Calculated properties

We ran HSE on ZnCu2SiSe2S2 (space group C2, monoclinic) and found that its electron Fermi-surface complexity factor calculated with the HSE06 hybrid functional is 0.9, its HSE06 conduction-band effective mass in the light-mass direction is 0.20 m₀, its HSE06 electron effective mass along the heaviest direction is 0.23 m₀, its smallest HSE06 direct gap between the first and second conduction bands near the band edge is 0.59 eV, its assured electron Fermi-surface complexity factor Nv*K* at the HSE06 level is 0.9 and its assured electron density-of-states effective mass (HSE06) is 0.20 m₀.

When AlBa3O5 (space group Pnma, orthorhombic) (temperature: 300) is calculated with r²SCAN (remark: without scattering by spins), the highest principal lattice thermal conductivity (LTC) at 300 K from an r2SCAN phonon BTE calculation is 1.88 W/m·K, the directionally averaged lattice thermal conductivity κl at 300 K for a monoisotopic composition (Peierls–Boltzmann equation, r2SCAN) is 1.71 W/m·K, the aa component of the lattice thermal conductivity tensor at 300 K (BTE with r2SCAN force constants) is 1.69 W/m·K, the κ_lat,b (300 K, BTE, r2SCAN) is 1.88 W/m·K and the c-axis lattice thermal conductivity at 300 K from the Boltzmann transport equation with r2SCAN is 1.54 W/m·K.

We ran phonons at Γ and the response to a field (r2SCAN) on In6TeO12 (space group R-3, rhombohedral) and found that its total (electronic + ionic) dielectric constant passed to AMSET is 14.7 and its ħω_po is 56 meV.

When a HfSc(111) slab (space group Pmma, orthorhombic) is calculated with r²SCAN, the workfunction is 3.56 eV.